First-principles data

PET-OMat-S (machine-learned potential) run on Mg₂AsN₃ [Cmce] (remark: without LO-TO splitting) finished: highest zone-center phonon frequency = 906 cm⁻¹